Computed values

crystal; system; theory; remark; result
clean TiN(100) surface; "Mo(CO)6 adsorbed on a full inhibitor layer of thiophene (bound by thiophene → C4H3S* + ½ H2; 3.9 per nm²), less one molecule per cell,, in-plane cell area 1.78 nm²"; transition-state theory on rev-vdW-DF2//r2SCAN+rVV10; "not checked against measurements; with estimated vibrations"; "activation energy of non-dissociative desorption at 250 °C (Arrhenius) 0.77 eV; common logarithm of k_des in s⁻¹ for the molecularly adsorbed species leaving intact at 150 °C 9.7; common logarithm of k_des in s⁻¹ for the molecularly adsorbed species leaving intact at 250 °C 11.4; common logarithm of k_des in s⁻¹ for the molecularly adsorbed species leaving intact at 350 °C 12.6"
clean Mo(110); "MoF6 adsorbed on a full inhibitor layer of aniline (bound by aniline → C6H6N* + ½ H2; 2.6 per nm²), in-plane cell area 1.54 nm²"; transition-state theory on rev-vdW-DF2//r2SCAN+rVV10; "not checked against measurements; each molecule is taken to wait as the bound ion; the adsorbed precursor is ionized, so this holds only at about one per cell; with estimated vibrations"; "activation energy of non-dissociative desorption at 400 °C (Arrhenius) 1.57 eV; common logarithm of k_des in s⁻¹ for the molecularly adsorbed species leaving intact at 250 °C 0.2; common logarithm of k_des in s⁻¹ for the molecularly adsorbed species leaving intact at 400 °C 3.6; common logarithm of k_des in s⁻¹ for the molecularly adsorbed species leaving intact at 550 °C 5.7"
amorphous SiO2 with 4.1 OH per nm²; "HfCl4 adsorbed on a full inhibitor layer of (tert-butyl)(dimethylamino)dimethylsilane (bound by SiMe2(tBu)(NMe2) + H* → SiC6H15* + C2H7N; 2.1 per nm²), 1.45 nm² cell"; transition-state theory on HSE06-D3(BJ)//r2SCAN+rVV10; "not checked against measurements; one patch of a glass that a learned potential made; the slab has a lower form; with estimated vibrations"; "activation energy of non-dissociative desorption at 250 °C (Arrhenius) 0.85 eV; common logarithm of k_des in s⁻¹ for the molecularly adsorbed species leaving intact at 150 °C 7.6; common logarithm of k_des in s⁻¹ for the molecularly adsorbed species leaving intact at 250 °C 9.6; common logarithm of k_des in s⁻¹ for the molecularly adsorbed species leaving intact at 350 °C 10.9"
clean W(110); "H2O adsorbed on a full inhibitor layer of pyrrole (bound by pyrrole → C4H4N* + ½ H2; 4.7 per nm²), in-plane cell area 1.48 nm²"; transition-state theory on r2SCAN+rVV10; this method missed its lab check on layers' densities and losses; "activation energy of non-dissociative desorption at 250 °C (Arrhenius) 0.39 eV; log10 of the pre-exponential factor for molecular desorption in s⁻¹ at 250 °C 15.2; common logarithm of k_des in s⁻¹ for the molecularly adsorbed species leaving intact at 150 °C 10.5; common logarithm of k_des in s⁻¹ for the molecularly adsorbed species leaving intact at 250 °C 11.4; common logarithm of k_des in s⁻¹ for the molecularly adsorbed species leaving intact at 350 °C 12.0; common logarithm of k_des in s⁻¹ for the molecularly adsorbed species leaving intact at 450 °C 12.4"
amorphous HfO₂ with 6.7 OH per 100 Å² of surface; "(cyclopentadienyl)tris(dimethylamido)hafnium adsorbed on a full inhibitor layer of 1-hexyne (bound by BuCCH + OH* → C6H9* + H2O; 5.0 per nm²), less one molecule per cell,, in-plane cell area 1.19 nm²"; transition-state theory on optB88-vdW//r2SCAN+rVV10; "not checked against measurements; one patch of a glass that a learned potential made; with estimated vibrations"; "activation energy of non-dissociative desorption at 250 °C (Arrhenius) 1.03 eV; common logarithm of k_des in s⁻¹ for the molecularly adsorbed species leaving intact at 150 °C 6.8; common logarithm of k_des in s⁻¹ for the molecularly adsorbed species leaving intact at 250 °C 9.2; common logarithm of k_des in s⁻¹ for the molecularly adsorbed species leaving intact at 350 °C 10.7"
bare Ru(0001); "bis(ethylcyclopentadienyl)ruthenium adsorbed on a full inhibitor layer of benzenethiol (bound by PhSH → C6H5S* + ½ H2; 1.9 per nm²), less one molecule per cell,, 1.57 nm² cell"; transition-state theory on r2SCAN+rVV10; "not checked against measurements; the inhibitors move aside, over an unknown barrier; with estimated vibrations"; "activation energy of non-dissociative desorption at 250 °C (Arrhenius) 2.46 eV; log10 of the pre-exponential factor for molecular desorption in s⁻¹ at 250 °C 18.5; common logarithm of k_des in s⁻¹ for the molecularly adsorbed species leaving intact at 150 °C -10.8; common logarithm of k_des in s⁻¹ for the molecularly adsorbed species leaving intact at 250 °C -5.2; common logarithm of k_des in s⁻¹ for the molecularly adsorbed species leaving intact at 350 °C -1.4"
clean Cu(100); MoCl5 adsorbed, in-plane cell area 1.01 nm²; transition-state theory on r2SCAN+rVV10; -; "activation energy of non-dissociative desorption at 250 °C (Arrhenius) 4.34 eV; log10 of the pre-exponential factor for molecular desorption in s⁻¹ at 250 °C 17.5; common logarithm of k_des in s⁻¹ for the molecularly adsorbed species leaving intact at 150 °C -34.2; common logarithm of k_des in s⁻¹ for the molecularly adsorbed species leaving intact at 250 °C -24.3; common logarithm of k_des in s⁻¹ for the molecularly adsorbed species leaving intact at 350 °C -17.6; common logarithm of k_des in s⁻¹ for the molecularly adsorbed species leaving intact at 450 °C -12.8"